CuV2O5 [P-1] was studied in r2SCAN (remark: the magnetic order is undecided), where its net magnetization equals 0.12 μB per atom.